[r²SCAN] HfPd2Cu intermetallic in P4/mmm, tetragonal: calculated energy gap = 0.00 eV
[r²SCAN] sodium magnesium chloride (NaMgCl3) in R-3, rhombohedral: V/N = 22.6 A^3/atom
[r²SCAN] samarium cobalt boride (SmCo2B2) in I4/mmm, tetragonal: heat of formation = -0.49 eV atom⁻¹
[HSE (33% exact exchange) defect energies in mass action] SnO, doped with 10^17 cm⁻³ Na, grown at 450 °C with anion share 0: log₁₀ of the valence-band hole concentration in cm⁻³ = 17.00, log10 of the solid solubility limit in atoms/cm³ = 19.04, supersaturation of the dopant = -0.355 eV
[r2SCAN+rVV10] rock-salt LuS, (100) surface: work function = 2.44 eV
[GGA-PBE] Cu(0.09% Zr) with Σ5(310) grain boundaries and 200 nm grain size: seg. energy = -1.80 eV
[r²SCAN] Fe2VAl intermetallic in Fm-3m, cubic, (110) surface (remark: on (110), nearest to Fe): DFT-r2SCAN energy of side-by-side H2 dissociation products = -2.12 eV
[r²SCAN] Pr2Pd3Ge5 in Ibam: heat of formation = -0.78 eV atom⁻¹
[r²SCAN] bixbyite In2O3: heat of formation = -1.85 eV atom⁻¹ [lab value: formation enthalpy = -930.9 kJ/mol (298 K)]
[PBE bands corrected to HSE06 with PBE electron-phonon scattering, in energy-diffusion and device equations] 20 µm of 3C-AlN, doped to 2e15 cm⁻³: voltage at breakdown = 6400 V
[r²SCAN] La2LuMg intermetallic in Fm-3m, cubic, (110) surface: E_surf = 0.85 J/m^2
[the study of a defect (r2SCAN+rVV10, against HSE06's band edges)] AlYBa2Po5 in Cmc2_1, orthorhombic, H_{i}: E_f(defect) at EF = (EV + EC)/2 for the most favorable chemical potentials = 1.70 eV, formation energy of H_i⁺ at the VBM = 1.13 eV
[r²SCAN] HfNF in Pbcm, orthorhombic, (100) surface: ionization energy = 7.81 eV
[r²SCAN] Si: the Si(001) surface with 1 As, 2 B and 1 H added, structure 3719d0: E_rel (start = 0) = -0.14 eV
[HSE06+D3] cadmium aluminum iodide (CdAlI4) in P-1, triclinic: magnetic moment per atom = 0.00 μB/atom
[BEEF-vdW] CaLaPd6 intermetallic in P4/mmm, tetragonal: magnetic moment per atom = 0.00 μB/atom